LaZnGe3 (space group I-4m2, #119)
functional: r²SCAN
density of electronic states g(E) within roughly 0.2 eV on either side of the Fermi level: 0.395 states/eV per atom
isotropically averaged Drude plasma energy: 4.543 eV
basal-plane Drude plasma energy ħω_p: 4.572 eV
intraband plasma energy for polarisation parallel to the c axis: 4.485 eV
ρ × λ (directional average): 16.38 10⁻¹⁶ Ω m²
resistivity–mean free path product in the basal plane: 16.39 10⁻¹⁶ Ω m²